DFT results

DD-PBE0 on HSE06 geometries gives a nitrogen-on-boron antisite in zinc-blende boron nitride (charge -1, spin 1/2, about Cs symmetry, nucleus: B with 4 N at 1.54 to 1.56 Å, 4.23 Å from the atom with the most spin, mean of 2 alike) an isotropic ¹¹B hyperfine coupling constant of 3.17 MHz, a ¹¹B anisotropic hyperfine constant b (A∥ = a + 2b) of 0.96 MHz, a ¹¹B quadrupolar coupling constant CQ of 0.16 MHz and a Voronoi spin population of the atom of 0.004 electrons.